Computed values

removal of a neutral NH2 fragment from TaO(NH2)⁺ in vacuum to leave TaO⁺
functional: ωB97M-V//ωB97X-D3(BJ)
remark: not checked against measurements
dissociation energy at 0 K: 4.83 eV

the gas-phase ligand exchange MoO2Br2 + SiH3N(CH3)2 → MoO2(N(CH3)2)Br + SiH3Br
functional: CCSD(T)//ωB97X-D3(BJ)
remark: not checked against measurements
reaction enthalpy at 298 K: -25.0 kJ/mol

β-Si3N4(0001) (OH: 6.0 nm⁻², NH: 6.0 nm⁻²), etch step (*N)2(*NH)Si(OH) + H2O(g) → (*N)2Si(OH)2···*NH2 (H2O adding across the Si-N back bond (to *NH), with a neighbouring group of the surface as the proton's relay), 1.50 nm² slab model
functional: transition-state theory on RPBE//r2SCAN+rVV10
remark: r2SCAN+rVV10 missed its lab check on barriers; the surface is metastable, as it has a lower form
log10 of the rate of crossing the barrier in s⁻¹ (from the gas at 1 Torr, per free site, 25 °C): -31.6
log10 of the rate of crossing the barrier in s⁻¹ (from the gas at 1 Torr, per free site, 250 °C): -17.6
log10 of the rate of crossing the barrier in s⁻¹ (from the gas at 1 Torr, per free site, 600 °C): -10.1
log10 of the rate constant of crossing the barrier in s⁻¹ (from the adsorbed state, 25 °C): -23.9

wurtzite Al0.67Sc0.33N with La on 8.33% of the cation sites, (0001) film at +2% biaxial strain, one quasi-random Al28Sc16La4N48 cell
functional: PBEsol
remark: the same calculation in r2SCAN+rVV10 missed its lab check
optical permittivity perpendicular to c: 6.00
optical permittivity along c: 6.24

amorphous Al2O3 with 7.2 OH per 100 Å² of surface, reaction C3H9OSi* + H2 → C3H10OSi + H* at a full inhibitor layer of chlorotrimethylsilane (bound by SiMe3Cl + H* → SiC3H9* + HCl; 2.7 per nm²), slab cell with a surface area of 1.11 nm²
functional: r2SCAN+rVV10
remark: this method missed its lab check on layers' densities and losses; one patch of a glass that a learned potential made; other bonds change too; the slab has a lower form
reaction energy (from the separated reactants to the adsorbed products): 0.99 eV
reaction energy (from the separated reactants to the separated products): 2.26 eV
desorption energy of the gaseous product: 1.27 eV

single Ru adatom on one layer of pseudomorphic Ta on W(110)
functional: r2SCAN+rVV10
remark: not checked against measurements; the added element's arrangement is assumed
hopping diffusion barrier in the easiest direction: 0.722 eV

unsupported 5-cation-layer Hf0.5Zr0.5O2 (101) slab cleaved from the tetragonal P42/nmc phase, indices based on a 3.6 × 3.6 × 5.2 Å unit cell, alternating Hf/Zr layers, 1 substitution(s) of 2 Cl for one O per 45 Å² on each side
functional: r2SCAN+rVV10
remark: not checked against measurements
change from the bulk in the spacing between cation layers 1 and 2 (counted from the surface, mean of both faces): 0.2 %
change from the bulk in the spacing between cation layers 2 and 3 (counted from the surface, mean of both faces): 0.0 %

3C-SiC, iron at the silicon position, ground-state configuration in each charge state
functional: r2SCAN
remark: not checked against measurements
relaxation volume (charge -1, Fermi level at the valence band top): 4.2 Å³
relaxation volume (charge -1, Fermi level at the conduction band bottom): 4.7 Å³
slope of the formation energy with tensile biaxial strain in the (001) plane (charge -1, Fermi level at the valence band top): -81 meV/%
slope of the formation energy with tensile strain under uniaxial stress along [110] (charge -1, Fermi level at the valence band top): -43 meV/%

GaN, layered hexagonal, buckling suppressed by constraint, Er dopant on 50% of cation sites, fully relaxed, single Ga24Er24N48 SQS
functional: HSE06 on r2SCAN+rVV10 geometries
remark: this method missed its lab check; 4f levels left out
theoretical band gap (counting any defect levels): 2.14 eV

unimolecular decomposition of SnHI(g) to SnH(g) and I(g)
functional: ωB97M-V//ωB97X-D3(BJ)
remark: not checked against measurements
bond dissociation energy at 0 K: 2.58 eV

gaseous HfCl2(NEtMe), name: dichloro(ethylmethylamido)hafnium
functional: ωB97M-V without VV10//ωB97X-D3(BJ)
remark: not checked against measurements
mean static electronic polarizability: 18.0 Å³

Ru(0001) with adsorbed BCl
functional: rev-vdW-DF2
shortest bond from adsorbate B to surface Ru: 2.13 Å
B-Cl bond length within the adsorbate: 1.75 Å

elementary step cyclo[CH(CH2CH3)CH2CH2CH2CH2]* ⟶ cyclo[C(CH2CH3)CH2CH2CH2CH2]* + H* on the Ni-terminated (100) facet of δ-Ni2Si in the cell setting b < a < c
functional: harmonic transition-state theory on RPBE//rev-vdW-DF2
log10 of the backward rate constant in s⁻¹ (300 °C, per site at unit coverages): 8.9
log10 of the reaction probability per collision from the gas (300 °C): -16.5

reaction SiH* → H* + Si* on Si-terminated hexagonal MoSi2(10-11)
functional: harmonic transition-state theory on optB88-vdW//rev-vdW-DF2
remark: the same calculation in rev-vdW-DF2 missed its lab check on barriers
log10 of the forward rate constant in s⁻¹ (200 °C): 6.9
log10 of the forward rate constant in s⁻¹ (300 °C): 8.0
log10 of the forward rate constant in s⁻¹ (400 °C): 8.8
log10 of the backward rate constant in s⁻¹ (300 °C, per site at unit coverages): 6.6

gaseous BF3, name: boron trifluoride
functional: r2SCAN-D4//ωB97X-D3(BJ)
remark: not checked against measurements; the ion is at best metastable
adiabatic electron affinity: -0.38 eV
anion vertical detachment energy: 1.08 eV

amorphous InGaZnO4 with an amorphous SiO2 overlayer (model #2), O atom (bonded to 3 Si at 1.75 to 1.88 Å; 4.6 Å from the defect's centre; 4.8 Å into the amorphous SiO2 from the interface) at an O vacancy (charge +2; 4.4 Å into the amorphous SiO2 from the interface) in a stack
functional: HSE06 ΔSCF
remark: atoms' shifts narrowly missed their lab check; one small model of the interface; not converged with the cell's size
core-level O 1s binding-energy shift (relative to the same atom without the defect): 2.98 eV